## YAl3N4 (Cm), Cu on Y's site, an ordered alloy
DD-RSH-CAM results
remark: this method missed its lab check on levels
spectral width of the emission at T = 300 K (e⁻ capture, initial q = 0): 0.57 eV

## the gas-phase dissociation SnF4(thf)⁺ (in loosely held pieces) → SnF4⁺ + THF, thf: tetrahydrofuran
ωB97M-V//ωB97X-D3(BJ) results
remark: not checked against measurements
energy change on dissociation at 0 K: 5.06 eV

## sinoite (disilicon dinitride oxide), oxygen–silicon divacancy, charge -1, spin 1/2, about C1 symmetry, nucleus: Si with 1 O at 1.63 Å and 3 N at 1.69 to 1.76 Å, 1.69 Å from the atom with the most spin
PBEsol on HSE06 geometries results
Voronoi spin population of the atom: 0.008 electrons

## VN (vanadium nitride) (No. 187), neutral N vacancy defect, Δμ$_i$ ≤ 0 and vacancy E$_f$ ≥ 0 as the only bounds on the rich limits, no limits from other compounds
r²SCAN results
remark: not checked against measurements
formation energy under V-rich conditions: 1.16 eV
formation energy under N-rich conditions: 3.87 eV

## a single Ru adatom on one layer of pseudomorphic Al on Cu(111)
RPBE results
remark: the same calculation in r2SCAN+rVV10 missed its lab check on metal adatoms; the adatom is metastable, as it's lower once it enters or rearranges the surface; the adatom is partly embedded, or the surface buckles under it; the added element's arrangement is assumed
adsorption energy relative to the free atom (negative = bound): -5.110 eV

## an isolated pair of neutral Ga and W atoms, lowest electronic state found, head-on collision, by centre-of-mass energy
scalar-relativistic Hartree-Fock results
remark: not checked against measurements; lacks spin-orbit coupling, which matters here
closest-approach distance at 1 eV: 2.194 Å
closest-approach distance at 3 eV: 1.989 Å
closest-approach distance at 10 eV: 1.703 Å
closest-approach distance at 30 eV: 1.421 Å
closest-approach distance at 100 eV: 1.127 Å

## TaF5 adsorbed on bare anatase TiO2(101), coverage 0.86 per nm², intact
ωB97M-V//r2SCAN+rVV10 results
remark: not checked against measurements; counts from the monomer, though the vapour can be largely dimers
E$_{ad}$ (negative values indicate attraction to the surface): -2.30 eV

## single gas-phase pair of neutral Sn and Bi atoms, lowest state found, head-on (180° c.m. scattering), c.m. energies
scalar-relativistic r2SCAN results
remark: not checked against measurements; lacks spin-orbit coupling, which matters here
closest-approach distance at 1 eV: 2.099 Å
closest-approach distance at 3 eV: 2.003 Å
closest-approach distance at 10 eV: 1.813 Å
closest-approach distance at 30 eV: 1.578 Å
closest-approach distance at 100 eV: 1.295 Å

## AlN(10-10), with one NH2 on each top Al and one H on each top N, C atom (in C9H24HfN3; bonded to 3 H and C; one of 3 alike) of the adsorbed product of the step N-H* + Hf(NEtMe)4 → N-Hf(NEtMe)3* + HNEtMe, coverage 1.08 per nm²
r2SCAN ΔSCF on r2SCAN+rVV10 geometries results
remark: its lab check passed, but had no case like this; the product may have lower forms
C 1s BE (vs. E$_{vac}$ of the adsorbate-free surface, one-point calibration to experiment): 288.58 eV

## amorphous InGaZnO$_4$ (a-InGaZnO$_4$), O atom (bonded to 1 In, 1 Ga and 1 Zn; 3.53 Å from the defect) at an O vacancy holding one H (charge -1; as H on metal; the missing O was bonded to 1 In and 3 Zn; nearest metals In at 1.4 Å, Zn at 2.2 Å, Zn at 2.4 Å, Zn at 3.0 Å and In at 3.2 Å)
r²SCAN results
remark: not checked against measurements; a learned potential made the glass; metals trap two of the electrons, and in HSE06 such forms are almost never as stable as charge +1; includes a lasting rearrangement of the glass; without the cell's charged background, about 0.2 eV higher per unit of positive charge; with the core hole its sign may differ
O 1s binding energy shift in the initial-state approximation, relative to the O mean in the pristine film: 0.03 eV
initial-state ΔBE(O 1s) vs. the same atom without the defect: 0.02 eV

## bare amorphous Al$_2$O$_3$ surface, ligand transfer O* + NbF5 → O-NbF4* + F*, which hands F to a top Al atom (originally bonded to 3 O), 1.11 nm² surface cell
transition-state theory on r2SCAN+rVV10 results
remark: not checked against measurements; a higher saddle may lie on the way; a ligand has nearly transferred in the adsorbed state; one patch of a glass that a learned potential made; other bonds change too
log10 of the unimolecular rate constant in s⁻¹ at 150 °C, adsorbed state to transition state: 7.8
log10 of the unimolecular rate constant in s⁻¹ at 250 °C, adsorbed state to transition state: 9.0
log10 of the unimolecular rate constant in s⁻¹ at 350 °C, adsorbed state to transition state: 9.7

## TaSi2 (P6222), Ag migration by the interstitial mechanism
r²SCAN results
net atomic charge of Ag from Bader analysis, lowest-energy state: -1.71 e
Ag magnetic moment in the lowest-energy configuration: 0.0 μ_B
ΔV$_{rel}$ (ground state): 25.9 Å3
shortest Ag-Si distance in the lowest-energy state: 2.25 Å
shortest Ag-Ta distance in the lowest-energy state: 2.73 Å

## Mo((CH3)3CN)(N(CH3)2)2 adsorbed on Mo(110) precovered with 9.1 O per nm², surface cell area 1.75 nm²
rev-vdW-DF2 results
remark: this method missed its lab check on clean surfaces
formation energy taking Mo(s), CH$_4$(g), NH$_3$(g) and H$_2$(g) as the reference states: 4.18 eV
change in adsorbate binding energy from the clean surface (positive = weakened, negative = strengthened): 0.71 eV

## a-Ga-Zn-O (cation ratio Ga:Zn = 1:5), Ga atom (bonded to 4 O at 1.81 to 1.86 Å), melt-quench model no. 2, without defects
LAK on r2SCAN geometries results
remark: such values missed their lab check; a learned potential made the glass
⁷¹Ga C_Q: -12.2 MHz

## Mg in place of one Rh atom in the top plane of the Rh(111) surface
rev-vdW-DF2 results
height of the magnesium atom over the uppermost atoms of the pristine surface: 0.42 Å
displacement Δr of Mg from its nominal lattice site: 0.42 Å
distance between Mg and the closest Rh atom: 2.75 Å
partial charge on Mg from Bader analysis: 1.45 e
largest host-lattice atomic displacement u$_{max}$: 0.03 Å

## elementary step Ta(CH$_3$O)$_5$* → Ta(CH$_3$O)$_4$* + CH$_3$O* over the Al termination of Al$_3$Ta(110) covered by an additional 17.2 Al atoms per nm², surface cell area 1.86 nm²
RPBE//rev-vdW-DF2 results
remark: the barrier may be too high, as the path starts above the reactants' lowest state
E$_{TS}$ − E$_{IS}$, with the adsorbed reactant as initial state: 1.13 eV
TS energy vs. gas-phase reactant: 0.99 eV